Compound	Symmetry	System	Functional	Remark	Result
Ag2GaBS4	I-4	(100) surface, 13.7 Å film	HISS	-	CBM depth below vacuum 4.05 eV
Hf3SiC (110) surface	Cmcm	d_slab = 9.7 Å	rev-vdW-DF2	-	work function 3.69 eV
thallium iron bromide (TlFeBr3)	Pnma	(010) face, d_slab = 5.7 Å	HISS	-	maximum atom-resolved spin moment 3.734 μ_B
niobium vanadium nitride (Nb3V2N5)	P-6m2	O-on-N substitution (O_N) (next to 3 Nb and 3 V), 1 of 20 replaced	rMS-RPBEl	doubtful: it includes the strain energy of another functional's geometry	substitution energy E_sub -1.37 eV
Sr2Ag2PBi	P3m1	neutral Sr vacancy (site 2 of 2), 24-atom cell, from the pure elements	r2SCAN	-	E_f 3.01 eV
platinum nickel telluride (Pt2NiTe6)	P-31m	-	BEEF-vdW	-	cell volume per atom 26.0 Å^3/atom
lithium oxide (LiO8)	P-1	K-on-Li substitution (K_Li), 1 of 4 replaced	r2SCAN+D3(BJ)	-	substitution energy E_sub -0.25 eV
Cs3SnPSe7	P-1	-	PBEsol	-	cell length a 7.421 Å; b lattice parameter 9.865 Å; c 12.19 Å
tantalum niobium silicide (Ta2NbSi2)	P4/mbm	(100) face, d_slab = 10.0 Å	LDA	-	work function 4.38 eV
HfTi3Al2	P-3m1	Nb substituting for Hf, 1 in 6	HSE06	doubtful: it includes the strain energy of another functional's geometry	substitution energy E_sub -0.09 eV
InTaOBr4	C2	-	PBEsol	-	effective mass of electrons 0.66 m_0
intermetallic SrHgSn	Cmc2_1	neutral missing Sr atom (V_Sr), 24-atom simulation cell, with respect to the elemental phases	PET-MAD-S 1.6 (machine-learned potential)	-	E_f 2.84 eV